Simulation summary

Q: What does r2SCAN+rVV10 give for the (0001) surface of LiTa2Se4 (P-3m1)?
A: The WF is 5.47 eV.

Q: What does r²SCAN give for a (010)-oriented surface of PrRe4Si2 (No. 65)?
A: The WF is 2.15 eV.

Task: estimate the r²SCAN result for a (110)-oriented surface of D022 TiAl3.
Answer: WF 4.18 eV

Task: estimate the r2SCAN+rVV10 result for the (411) surface of HfPt8 (I4/mmm).
Answer: WF 5.27 eV